Simulation summary

Calculations on the reaction SnH4(g) → SnH3* + H* (dissociative adsorption) at two bonded surface atoms (bare Ge and bare Ge) on Ge(110) with H termination away from the reaction site (cell cross-section 1.36 nm² parallel to the surface) with HSE06-D3(BJ)//r²SCAN+rVV10 with a ωB97M-V cluster correction (remark: not checked against measurements) yield a ΔE_ads before reaction (negative if bound) of -0.53 eV and a reaction energy from separated reactants to product of -2.12 eV.